DFT results

ZnLaCsTe3 in #63 / strained cells' stresses (r2SCAN+rVV10) / longitudinal modulus used as AMSET input: 35 GPa
K2HgSnSe4 in I-42m, (110) surface / r2SCAN+rVV10 (remark: may be polar) / surface energy: 0.83 J/m2
BaRh5As3 in Cmcm / GGA-PBEsol / ρ(300 K): 101.9 uOhm cm
Sc3Si2 in #127 / r2SCAN+rVV10, from the Fermi surface / direction-averaged plasma frequency: 2.56 eV
La2MgTiO6 in P21/c / AMSET without the carriers' screening of phonons (r2SCAN's bands fitted to HSE06's, with spin-orbit coupling) / ratio of POP to total scattering rate for holes in the pristine crystal at T = 300 K: 96 % / p-type power factor anisotropy at 300 K (AMSET, best-axis peak over worst-axis value at the same doping): 3.3 / p-type PF_max (AMSET, best axis, 300 K): 5.8 μW/(cm K²) / AMSET electrical conductivity at 300 K for a hole concentration of 10¹⁹ cm⁻³: 12 S/cm / AMSET-calculated mobility at 300 K for a hole concentration of 10¹⁹ cm⁻³: 8 cm2/V·s
BiSmTe3 in #160 / r2SCAN+D4 / compression modulus: 26 GPa
TiCa4N4 in #2 / r²SCAN / compression modulus: 97 GPa
Sn2Rb2O3 in #166 / r2SCAN+rVV10 / ΔH_f: -1.62 eV per atom
AlEuLaO4 in #107 / HSE / theoretical bandgap energy: 1.08 eV
HfCa2O4 in #55 / r2SCAN0 / theoretical bandgap energy: 6.58 eV
ZnSrOTe in #186, temperature: 300, mass of: Sr, mass: 177.0 / Boltzmann equation in r2SCAN, with Sr's mass set to 177 / wave-like tunneling fraction of the lattice thermal conductivity at 300 K from the Boltzmann transport equation in r2SCAN with the mass of one element altered: 1.18 % / four-phonon scattering fraction for heat-carrying modes at 300 K from the Boltzmann transport equation with r2SCAN and an altered atomic mass for one element: 13.5 % / phonon mean free path at 50% cumulative lattice thermal conductivity at 300 K (BTE, r2SCAN, one element's mass changed): 24.1 nm / lattice thermal conductivity along the a axis at 300 K from the Boltzmann transport equation in r2SCAN with the atomic mass of one element changed: 5.54 W m-1 K-1 / r2SCAN lattice thermal conductivity κ_lat in the b direction at 300 K from the Boltzmann transport equation with one element's mass altered: 5.54 W m-1 K-1 / κ_ph ∥ c (300 K, phonon BTE, DFT-r2SCAN, modified mass for one element): 2.16 W m-1 K-1
18R-stannic selenide / HSE06, with r2SCAN's spin-orbit correction / theoretical band gap energy E_g of the photodiode material: 1.22 eV
MoSi2-type ZnTi2 in #139 / rev-vdW-DF2 / atomic volume: 16.0 Å^3/atom
CaBe2Te3 in Cc, temperature: 300, mass of: Ca, mass: 12.0 / Boltzmann equation in r2SCAN, with Ca's mass set to 12 / wave-like tunneling fraction of the lattice thermal conductivity at 300 K from the Boltzmann transport equation in r2SCAN with the mass of one element altered: 3.85 % / four-phonon scattering fraction for heat-carrying modes at 300 K from the Boltzmann transport equation with r2SCAN and an altered atomic mass for one element: 5.1 % / phonon mean free path at 50% cumulative lattice thermal conductivity at 300 K (BTE, r2SCAN, one element's mass changed): 55.0 nm / lattice thermal conductivity along the a axis at 300 K from the Boltzmann transport equation in r2SCAN with the atomic mass of one element changed: 2.71 W m-1 K-1 / r2SCAN lattice thermal conductivity κ_lat in the b direction at 300 K from the Boltzmann transport equation with one element's mass altered: 2.72 W m-1 K-1 / κ_ph ∥ c (300 K, phonon BTE, DFT-r2SCAN, modified mass for one element): 3.70 W m-1 K-1
hexagonal Li3Sb in P63/mmc, carriers: electrons / PBEsol, with the gap widened to HSE06's / optical dielectric constant ε_∞ with the gap opened to match HSE06: 7.5 / total (electronic + ionic) dielectric constant with the gap shifted to that of HSE06: 11.9
Ca4Bi2O9 in P-3c1 / r2SCANh (remark: without LO-TO splitting) / top zone-centre optical mode: 624 cm^-1